Calculated properties

We ran GGA-PBEsol on Al3 Zr1 (Pm-3m) (at the lattice parameters of ZrIr3) and found that its avg. NN distance rNN is 2.781 angstrom and its average distance from the Al site to its 12 nearest neighbors is 2.781 angstrom.

When HfSiC2 (P3m1) (on the lattice of TiSiC2) is calculated with GGA-PBEsol, the avg. NN distance rNN is 1.876 angstrom and the average distance from the Hf site to its 4 nearest neighbors is 2.036 angstrom.

We ran GGA-PBEsol on rock-salt ScSe (Fm-3m) ([110] axis strained by +1.5%, remaining dimensions unchanged) and found that its avg. NN distance rNN is 2.697 angstrom, its shortest Se–neighbor distance in the first coordination shell is 2.697 angstrom and its largest Se–ligand distance in the first coordination shell is 2.718 angstrom.

When Ti2RuAl (P4/mmm) (on the lattice of Ti2RuCu) is calculated with GGA-PBEsol, the avg. NN distance rNN is 2.612 angstrom and the average distance from the Al site to its 8 nearest neighbors is 2.674 angstrom.

We ran GGA-PBEsol on Ca1 Ni2 Si2 (I4/mmm) (at the lattice parameters of LaNi2Si2) and found that its avg. NN distance rNN is 2.483 angstrom and its average distance from the Ca site to its 18 nearest neighbors is 3.186 angstrom.

When Al2 N4 Sc1 Y1 (R3m) (at the lattice parameters of ScInAl2N4) is calculated with GGA-PBEsol, the avg. NN distance rNN is 2.135 angstrom and the average distance from the Y site to its 6 nearest neighbors is 2.296 angstrom.

We ran GGA-PBEsol on TiMoN (P3m1) (on the lattice of TiMoC) and found that its avg. NN distance rNN is 2.079 angstrom and its average distance from the N site to its 6 nearest neighbors is 2.087 angstrom.

When Al2 Au1 (Fm-3m) (at the lattice parameters of PtAl2) is calculated with GGA-PBEsol, the avg. NN distance rNN is 2.551 angstrom and the average distance from the Au site to its 8 nearest neighbors is 2.551 angstrom.

We ran GGA-PBEsol on Pd ([001] axis strained by +2.4%, remaining dimensions unchanged) and found that its avg. NN distance rNN is 2.740 angstrom, its shortest Pd–neighbor distance in the first coordination shell is 2.740 angstrom and its largest Pd–ligand distance in the first coordination shell is 2.773 angstrom.

When Mg1 O3 Sn1 (R-3) (at the lattice parameters of MgTiO3) is calculated with GGA-PBEsol, the avg. NN distance rNN is 1.969 angstrom and the average distance from the Sn site to its 6 nearest neighbors is 2.042 angstrom.

When SrAlSiH (P3m1) (-2.25% biaxial strain in the (0001) plane, other dimensions held) is calculated with GGA-PBEsol, the avg. NN distance rNN is 2.085 angstrom, the shortest Al–neighbor distance in the first coordination shell is 1.756 angstrom and the largest Al–ligand distance in the first coordination shell is 1.756 angstrom.

When Al1 Cu2 (Immm) (at the lattice parameters of NiCu2) is calculated with GGA-PBEsol, the avg. NN distance rNN is 2.489 angstrom and the average distance from the Al site to its 12 nearest neighbors is 2.493 angstrom.

When OsO2 (P42/mnm) (+3% biaxial strain in the (001) plane, other dimensions held) is calculated with GGA-PBEsol, the avg. NN distance rNN is 1.994 angstrom, the shortest Os–neighbor distance in the first coordination shell is 1.994 angstrom and the largest Os–ligand distance in the first coordination shell is 2.023 angstrom.

When CuZn (Pm-3m) (on the lattice of AuZn) is calculated with GGA-PBEsol, the avg. NN distance rNN is 2.709 angstrom and the average distance from the Cu site to its 8 nearest neighbors is 2.709 angstrom.

When NaPCO (R3m) is calculated with r²SCAN (remark: doubtful), the avg. NN distance rNN is 1.648 angstrom, the length of lattice vector a is 4.160 angstrom, the lattice parameter c is 16.19 angstrom and the average first-shell bond length around the P site is 1.579 angstrom.

When Ru2 Si1 (P-62m) (at the lattice parameters of Pd2Si) is calculated with GGA-PBEsol, the avg. NN distance rNN is 2.475 angstrom and the average first-shell bond length around the Ru site is 2.650 angstrom.

When Ga1 N1 (at the lattice parameters of AlN) is calculated with GGA-PBEsol, the avg. NN distance rNN is 1.895 angstrom and the average distance from the Ga site to its 4 nearest neighbors is 1.895 angstrom.

We ran GGA-PBEsol on ordered GaP0.5Sb0.5 (P3m1) (at the lattice parameters of In2PSb) and found that its avg. NN distance rNN is 2.596 angstrom and its average distance from the Ga site to its 4 nearest neighbors is 2.688 angstrom.

When Ag1 Pd1 (P4/mmm) (at the lattice parameters of PdZn) is calculated with GGA-PBEsol, the avg. NN distance rNN is 2.625 angstrom and the average distance from the Ag site to its 12 nearest neighbors is 2.705 angstrom.

In the lab, Pt3Cd (Pm-3m) shows a = 3.977 Å (α', ordered Cu3Au type). We ran r²SCAN on Cu3Au-type Pt3Cd and found that its avg. NN distance rNN is 2.831 angstrom, its length of lattice vector a is 4.004 angstrom and its average distance from the Cd site to its 12 nearest neighbors is 2.831 angstrom.

When As1 Si1 W1 (P4/nmm) (at the lattice parameters of NbSiAs) is calculated with r²SCAN, the avg. NN distance rNN is 2.591 angstrom and the average distance from the W site to its 9 nearest neighbors is 2.689 angstrom.

When cubic perovskite CsCdF3 (Pm-3m) ((001) in-plane biaxial strain of +2%, no out-of-plane cell relaxation) is calculated with r²SCAN, the avg. NN distance rNN is 2.454 angstrom, the shortest F–neighbor distance in the first coordination shell is 2.244 angstrom and the largest F–ligand distance in the first coordination shell is 2.289 angstrom.

We ran GGA-PBEsol on AlBPSb (P3m1) (on the lattice of GaBPSb) and found that its avg. NN distance rNN is 2.143 angstrom and its average distance from the Al site to its 3 nearest neighbors is 2.327 angstrom.

We ran GGA-PBEsol on B2 TiRu (Pm-3m) (+3% biaxial strain in the (110) plane, other dimensions held) and found that its avg. NN distance rNN is 2.665 angstrom, its shortest Ru–neighbor distance in the first coordination shell is 2.665 angstrom and its largest Ru–ligand distance in the first coordination shell is 2.717 angstrom.